Calculated properties

According to DFT (PBEsol), SnWS2TeSe (P3m1) (remark: doubtful: it includes the strain energy of another functional's geometry) has an enthalpy of mixing ΔH_mix from the P3m1 end members SnWS2Se2 and SnWS2Te2 of 39.40 meV/atom.